{"formula": "a-InGaZnO4 model prepared by cooling at 270 K/ps", "case": "In atom (neighbours O at 2.09, 2.16, 2.21, 2.24 and 2.25 Å; H at 1.97 Å; nearest metal In at 3.19 Å; 1.97 Å from the defect) at an O vacancy holding one H (charge 0; as H on metal; the missing O was bonded to 2 In and 1 Ga; nearest metals In at 2.0 Å, Zn at 2.2 Å, Zn at 2.6 Å, Zn at 2.7 Å and Ga at 2.9 Å)", "xc": "LAK on r2SCAN geometries", "remark": "not checked against measurements; a learned potential made the glass; it may ionize in a larger cell; the isotropic part lacks core polarization", "isotropic hyperfine interaction with the indium-115 nucleus [MHz]": 42.4, "A_min(¹¹⁵In) (hyperfine principal value of smallest magnitude) [MHz]": 36.8, "¹¹⁵In HFCC (intermediate-magnitude principal component) [MHz]": 37.8, "principal value of A(¹¹⁵In) with the largest magnitude [MHz]": 52.5}
{"formula": "amorphous phase of In-Ga-Zn-O with 2:3:1 cation stoichiometry", "case": "In atom (neighbours O at 2.06, 2.17, 2.18, 2.27, 2.30 and 2.45 Å; nearest metal Zn at 2.99 Å; 5.89 Å from the defect) at an O vacancy (charge +1; the missing O was bonded to 2 In and 1 Ga; nearest metals In at 2.3 Å, In at 2.4 Å, Ga at 2.9 Å, In at 3.0 Å and Zn at 3.4 Å)", "xc": "HSE06 on r2SCAN geometries", "remark": "not checked against measurements; a learned potential made the glass; it may ionize in a larger cell; this method's Ga and In couplings were 30 to 70% too small in two measured radicals; the isotropic part lacks core polarization; this form is never the stable one in HSE06", "isotropic hyperfine interaction with the indium-115 nucleus [MHz]": 159, "A_min(¹¹⁵In) (hyperfine principal value of smallest magnitude) [MHz]": 158, "¹¹⁵In HFCC (intermediate-magnitude principal component) [MHz]": 158, "principal value of A(¹¹⁵In) with the largest magnitude [MHz]": 161}